First-principles data

ordered MgTe<sub>0.75</sub>Se<sub>0.25</sub> (P-43m) | HSE06+D3(BJ) | calculated band gap: 3.05 eV
cubic lanthanum oxide, biaxially strained by +1.6% in the (111) plane | DFT-PBEsol | energy relative to the unstrained cell: 5.366 meV/atom | mean in-plane stress, positive in tension: 2.929 GPa
copper iron selenide (R-3m), R-3m before relaxation | PW91 (remark: doubtful: it includes the strain energy of another functional's geometry) | energy of formation: -0.04 eV per atom
HfZr2TiS8 (Pmm2) | DFT-PBE (remark: doubtful) | density of states within about 0.4 eV of the Fermi level: 0.344 states/eV per atom | spin polarisation near the Fermi level: 25.65 %
InSbPAs (Pmm2), constrained to the InGaPAs lattice | DFT-PBE | density of states within about 0.2 eV of the Fermi level: 0.474 states/eV per atom | mean Fermi velocity: 5.355 10⁵ m/s
Pb2HfTiS6 (Pmm2), at 4 GPa | DFT-PBEsol | hole mass (harmonic mean over directions): 0.614 m_e
PtCuOSe (R3m), -1.5% biaxial strain in the (10-10) plane | DFT-PBEsol | lattice constant c: 20.61 Å | density: 10.50 g/cm³ | mean distance to the nearest neighbour: 2.066 Å | shortest distance from Cu to its first shell of neighbours: 1.985 Å | longest distance from Cu to its first shell of neighbours: 1.986 Å | strain normal to the (10-10) plane: 3.034 %
NbHf<sub>2</sub>CN<sub>2</sub> (Imm2) | WC (remark: doubtful: it includes the strain energy of another functional's geometry) | energy of formation: -1.43 eV per atom
SiO2 (Pccn) | DFT-PBEsol | lattice constant a: 4.729 Å | lattice constant b: 8.093 Å | lattice constant c: 8.637 Å | density: 2.415 g/cm³ | mean distance to the nearest neighbour: 1.616 Å | shortest distance from Si to its first shell of neighbours: 1.610 Å [experimental value: SiO2 (hexagonal quartz-like): density 2.65 g/cm³]
FeCa<sub>2</sub>P<sub>2</sub>O<sub>8</sub> (C2/m) | DFT-r2SCAN | largest spin moment on one atom: 3.670 μB
InTlMg<sub>2</sub>I<sub>8</sub> (Cmmm) | SevenNet-0 (machine-learned potential) | lowest optical phonon at the zone centre (negative if imaginary): -46.28 cm⁻¹
NbBiSn<sub>2</sub>O<sub>6</sub> (Amm2) | AM05 | energy of formation: -1.63 eV per atom
RuTiPb<sub>2</sub>O<sub>6</sub> (I4/m) | DFT-PBEsol | net moment: 0.20 μB per atom
Ti<sub>6</sub>C<sub>5</sub>N (C2/m) | PET-OMat-S (machine-learned potential) | volume: 10.1 Å³ per atom
nickeline (NiAs) (P63/mmc), +2% biaxial strain in the (10-10) plane | DFT-r2SCAN | density of states within about 0.2 eV of the Fermi level: 0.500 states/eV per atom | mean Fermi velocity: 5.962 10⁵ m/s | energy relative to the unstrained cell: 6.655 meV/atom | mean in-plane stress, positive in tension: 3.749 GPa
Al<sub>2</sub>GaAsSb<sub>2</sub> (Imm2), under 4.5 GPa | DFT-r2SCAN | calculated smallest direct gap: 1.130 eV
CrMnF<sub>4</sub> (Cmmm) | DFT-r2SCAN (remark: doubtful: it includes the strain energy of another functional's geometry) | energy of formation: -2.77 eV per atom
ordered CdS<sub>0.25</sub>Se<sub>0.75</sub> (P3m1) | PET-OMat-S (machine-learned potential) | lowest optical phonon at the zone centre (negative if imaginary): 29.34 cm⁻¹
SnGeSi<sub>4</sub>O<sub>12</sub> (C2), biaxially strained by -2.4% in the (001) plane | DFT-PBEsol | mean electron mass: 0.72 electron masses
hcp Pt (P63/mmc) | revPBE | mean Fermi velocity: 3.541 10⁵ m/s | energy relative to the fcc structure: 53.89 meV/atom
ordered MgS<sub>0.5</sub>Se<sub>0.5</sub> (P-4m2), biaxially strained by +1% in the (001) plane | DFT-HSE06 | calculated smallest direct gap: 3.844 eV
ordered CuIn<sub>0.25</sub>Ga<sub>0.75</sub>O<sub>2</sub> (P-3m1), biaxially strained by +1% in the (10-10) plane | SevenNet-l3i5 (machine-learned potential) | volume: 12.2 Å³ per atom
SbVO<sub>3</sub>F (P2<sub>1</sub>/c) | PBE+U | net moment: 0.17 μB per atom
GaSc<sub>5</sub>N<sub>6</sub> (P4/mmm), constrained to the Sc<sub>5</sub>InN<sub>6</sub> lattice | DFT-PBEsol (remark: doubtful: the gap is so narrow that the bands may be crossed or inverted) | calculated band gap: 0.06 eV